First-principles data

amorphous InGaZnO₄ (a-InGaZnO₄), O atom (bonded to 1 In and 3 Zn; 3.97 Å from the defect) at interstitial H (charge +1; as a hydroxyl; nearest metals Ga at 2.3 Å, Zn at 2.4 Å, Zn at 2.6 Å, In at 2.8 Å and In at 2.8 Å) / r2SCAN (remark: not checked against measurements; a learned potential made the glass; includes a lasting rearrangement of the glass; without the cell's charged background, about 0.2 eV higher per unit of positive charge; with the core hole its sign may differ) / initial-state O 1s core-level binding energy shift relative to the O average in the defect-free film: -0.36 eV / initial-state contribution to the O 1s binding energy shift, referenced to the same atom with no defect present: -0.11 eV